r²SCAN run on amorphous InGaZnO_x (In/Ga/Zn molar ratio 1/3/2), O atom (bonded to 1 In and 2 Ga; to 1 In and 3 Ga without the defect; 3.60 Å from the defect) at interstitial H (charge +1; as a hydroxyl; nearest metals Zn at 2.4 Å, Ga at 2.4 Å, In at 2.7 Å, Zn at 3.1 Å and In at 3.1 Å) (remark: not checked against measurements; a learned potential made the glass; without the cell's charged background, about 0.2 eV higher per unit of positive charge; with the core hole its sign may differ) finished: initial-state O 1s core-level shift (CLS) from the mean O binding energy in the defect-free film = 0.18 eV, O 1s binding energy shift in the initial-state approximation, relative to the same atom without the defect = 0.04 eV
rev-vdW-DF2 run on SiCl/Ni(111) finished: q_ads (Bader) = 0.50 e, work-function difference between the surface with and without the adsorbate, one adsorbate per 0.85 nm² = -0.06 eV, harmonic ν_max of the adsorbate = 603 cm-1
r2SCAN+rVV10//rev-vdW-DF2 run on reaction Al(N(CH3)2)3* → Al(N(CH3)2)2* + N(CH3)2* on Al-terminated γ-TiAl(110) (remark: this method puts whole depositions too far uphill; the slab's lower magnetic state isn't used) finished: ΔE_rxn (species adsorbed separately) = -0.31 eV
HSE06 ΔSCF on r2SCAN geometries run on amorphous InGaZnO4, Zn atom (neighbours O at 1.92, 1.96 and 2.01 Å; H at 1.74 Å; nearest metal In at 3.09 Å; 1.74 Å from the defect) at an O vacancy holding one H (charge +1; as H on metal; the missing O was bonded to 3 In and 1 Zn; nearest metals Zn at 1.9 Å, In at 2.0 Å, In at 2.4 Å, In at 2.4 Å and Ga at 3.5 Å) (remark: not checked against measurements; a learned potential made the glass; without the cell's charged background, about 0.2 eV higher per unit of positive charge) finished: ΔBE(Zn 2p) relative to the Zn mean in the defect-free film = 1.17 eV
optB88-vdW//rev-vdW-DF2 run on CH3OH adsorbed on Co/Si-terminated CoSi2(110) (remark: the same calculation in rev-vdW-DF2 missed its lab check) finished: energy of adsorption (negative = exothermic) = -0.72 eV, ΔEf (vs. CH4(g), H2O(g), H2(g)) = 0.43 eV
ωB97M-V//ωB97X-D3(BJ) run on the gas-phase oxidative addition RhCl(CO) + SiH2Cl2 → Rh(SiH2Cl)Cl2(CO) (remark: this method missed its lab check on transition metals' reaction enthalpies) finished: ΔH_rxn at 298 K = -64.4 kJ mol⁻¹, Gibbs free energy of reaction at 100 °C and 1 bar = -3.6 kJ mol⁻¹, Gibbs free energy of reaction at 200 °C and 1 bar = 13.4 kJ mol⁻¹, Gibbs free energy of reaction at 300 °C and 1 bar = 30.4 kJ mol⁻¹, Gibbs free energy of reaction at 400 °C and 1 bar = 47.3 kJ mol⁻¹
rev-vdW-DF2 run on solid Hf(C12H20N)(C7H7) (C12H20N has SMILES CC(C)(C)c1ccc(C(C)(C)C)[n-]1, C7H7 has SMILES C1=CC=C[CH-]C=C1), hypothetical molecular crystal built by substitution into the Zr analogue's structure, P21/c, 4 f.u. per primitive cell finished: dens. = 1.746 g/cm³, lattice parameter along the unique axis = 29.567 Å
rev-vdW-DF2 run on substitutional Fe on the W site in freestanding 2H-WSe2 monolayer (remark: not checked against measurements) finished: E_form (neutral) relative to body-centered cubic Fe and W = 2.18 eV